Computed values

monoclinic In2AlP2As (Cm) was studied in PBEsol, where its E_f equals -0.29 eV atom⁻¹.

orthorhombic WVC2 (Amm2) was studied in AM05 (remark: doubtful: it includes the strain energy of another functional's geometry), where its E_f equals -0.17 eV atom⁻¹.